Simulation summary

the reaction Ru(EtCp)(dmpd)* → Ru(CH3C(CH)CHC(CH2)CH3)(EtCp)* + H* on Ru(0001) precovered with 10.1 H per nm², 1.59 nm² cell, dmpd: 2,4-dimethylpentadienyl; harmonic transition-state theory on optB88-vdW//rev-vdW-DF2 (remark: the same calculation in rev-vdW-DF2 missed its lab check on clean surfaces' barriers; the search may have missed a lower arrangement of the layer; any barrier to entering the layer is left out; may be too fast, as any rise to the separated fragments isn't counted); log10 of the reactive uptake coefficient at 300 °C, excluding site blocking by the layer 0.0
the reaction N2* → 2 N* on Ir(111) precovered with 3.9 NH per nm², 1.03 nm² cell; harmonic transition-state theory on RPBE//rev-vdW-DF2 (remark: the barrier may be far too high, as the path may not begin at the reactant's lowest pose; counts from the reactant's rearranged layer; the top may be too high, as its layer is in a higher form than the reactant's; the search may have missed a lower arrangement of the layer); log10 of the reactive uptake coefficient at 300 °C, excluding site blocking by the layer -31.0
decomposition of H₂O* to OH* + H* over Mo(110) in the presence of coadsorbed cyclopentadienyl (Cp) at 2.3 nm⁻², surface cell area 1.75 nm²; harmonic transition-state theory on optB88-vdW//rev-vdW-DF2 (remark: the same calculation in rev-vdW-DF2 missed its lab check on clean surfaces' barriers; any barrier to entering the layer is left out); log10 of the reactive uptake coefficient at 300 °C, excluding site blocking by the layer -0.1
CH₃CHCH₂* → CH₂CHCH₂* + H* on Rh(111) precovered with 4.0 CH₃C/nm², surface cell area 1.01 nm²; harmonic transition-state theory on rev-vdW-DF2 (remark: this method missed its lab check on clean surfaces' barriers; any barrier to entering the layer is left out); log10 of the reactive uptake coefficient at 300 °C, excluding site blocking by the layer 0.0